Simulation summary

hybrid DFT (HSE06) predicts that ScAuAl (P-62c) (+0.8% biaxial strain in the (10-10) plane) has a density of states N(E) averaged over approximately EF ± 0.4 eV of 0.350 states/eV per atom and an average in-plane stress (σxx + σyy)/2 (tensile > 0) of 1.476 GPa. DFT (PBEsol) predicts that ScRuIn₅ (P4/mmm) has a heat of formation of -0.25 eV per atom. hybrid DFT (HSE06) gives Zn₂OCl₂ (Fddd) (uniaxially strained by +1% along [001]) a d_max from Cl to its first coordination shell of 2.444 angstrom and an average Poisson strain of -0.586 %. PET-OMat-S (machine-learned potential) predicts that Ga₃AlNP₃ (Pmm2) has a mean atomic volume of 18.0 Å³ per atom. WC predicts that Pb₆ZnSTe₆ (R3m) (remark: doubtful: it includes the strain energy of another functional's geometry) has a heat of formation of -0.37 eV per atom. rVV10 predicts that CI₃F₃Ge (C2/m) has a directional harmonic mean hole mass ⟨1/mh*⟩⁻¹ of 1.436 m₀. vdW-DF predicts that Ir2Rh3Ag (P3m1) (+1.5% uniaxial strain along [0001]) has a density of states N(E) averaged over approximately EF ± 0.2 eV of 1.318 states/eV per atom. TPSSh gives NiSeBr (C2/m) (on the lattice of PdSeBr) a calculated bandgap of 1.13 eV. DFT (LDA) gives FeNi₃S₄ (P-43m) (under biaxial strain of +1% in the (001) plane) a density of states N(E) averaged over approximately EF ± 0.2 eV of 0.602 states/eV per atom, an electron spin polarization in an energy window around EF of 46.01 % and a largest atomic spin magnetic moment of 0.640 μB. WC predicts that NaLaRuH₆ (F-43m) has a calculated minimum direct energy gap of 2.393 eV. PET-OMAD-S (machine-learned potential) gives SnGePb₄ (Cm) (uniaxially strained by -2% along [010]) a mean atomic volume of 36.6 Å³ per atom. PET-OMat-S (machine-learned potential) predicts that MgSc2Rh (P4/mmm) has a C44 of 49.46 GPa, a Poisson's ratio from the Hill-averaged bulk and shear moduli of 0.293, a longitudinal wave speed cL in a polycrystal of 5.007 km/s, a S-wave velocity of the polycrystalline material of 2.710 km/s and a θD^el of 330.4 K. DFT (PBEsol) gives TiTa₃Co₇Cu (P3m1) a mean atomic volume of 12.2 Å³ per atom. DFT (PBEsol) predicts that ScV2Ga4 (I4/mmm) has a mean atomic volume of 15.0 Å³ per atom. vdW-DF2 predicts that In₂ScAlO₆ (C2/m) has a conduction-band effective mass of 0.30 m₀. WC predicts that BaMg₂Si₂O₇ (C2/c) ((001)-plane biaxial strain: +4.5%, cell clamped out of plane) has a calculated minimum direct energy gap of 4.195 eV.